Computed values

r2SCAN+U run on cobaltic fluoride (I41/a, tetragonal) finished: largest altermagnetic splitting = 0.27 eV, mean altermagnetic splitting = 0.057 eV, lead of the best altermagnetic order over the best other = 7.5 meV per magnetic atom
r2SCAN+U run on RbV2F6 (Imma, orthorhombic) finished: energy of formation = -3.2 eV/atom
DFT-r2SCAN run on TiVO2 (R-3m) finished: computed band gap = 0.0 eV
DFT-PBE run on Na2Gd7C4F7 (R-3m, rhombohedral) finished: largest atomic moment = 6.93 μB, magnetisation = 0.25 T, size of the spin polarisation at Fermi level = 100 %